DFT results

According to GAM, ordered BaMg<sub>2</sub>Sb<sub>0.5</sub>As<sub>0.5</sub>Bi (space group Cm) has a volume per atom of 34 Å³/atom.
According to BLYP, Co1 Ir2 (100) (space group C2/m) (14.0 Å film) has a vacuum work function of 4.5 eV.
At the r2SCAN+rVV10 level, a Co atom occupying a Cu lattice site (Co<sub>Cu</sub>) in At1 Cu1 O2 Sr2 (space group R-3m) (1 in 4) shows a M<sub>tot</sub> per cell of 2 μ_B and a largest single-site spin moment (m<sub>max</sub>) of 1.795 μ_B.
According to r2SCAN+D3(BJ), C1 S2 V2 (space group R-3m) has a length of lattice vector a of 3.047 angstrom and a c of 25.14 angstrom.
According to DFT (r2SCAN), a neutral Co-on-Zn antisite defect (Co<sub>Zn</sub>) (site 2 of 3) in Co6 Mg1 Zn6 (space group Immm) (26-atom cell, from the pure elements) has a formation enthalpy of 0.9 eV.
According to MACE-MPA-0 (machine-learned potential), Bi3 Sb3 Te8 (space group C2/m) has a volume per atom of 35 Å³/atom.
According to hybrid DFT (HSE06), a Pb atom occupying a Si lattice site (Pb<sub>Si</sub>) in C1 La1 Si2 V2 (space group P4/mmm) (1 in 8) has a D(E) averaged from about 0.4 eV below to about 0.4 eV above E<sub>F</sub> of 0.394 states/eV per atom.
At the DFT (PBEsol) level, a (010)-oriented slab of La2 O1 S2 (about 8 Å thick (on the ordered crystal's own axes)) shows an ionisation energy of 4.8 eV.